DFT results

* Zr(NEtMe)4 adsorbed on bare Cu(111), coverage 0.67 per nm², intact: rev-vdW-DF2 closest bonding distance of adsorbate Zr to surface Cu 3.13 Å